DFT results

AlIn3P4 in P-43m
functional: full matrix elements in PBEsol, on HSE06's bands
hole mobility μh (full matrix elements): 110 cm²/Vs

CdMg2Se3 in Cmc21, carriers: holes
functional: full matrix elements in PBEsol, on HSE06's bands
hole mobility μh (full matrix elements): 20 cm²/Vs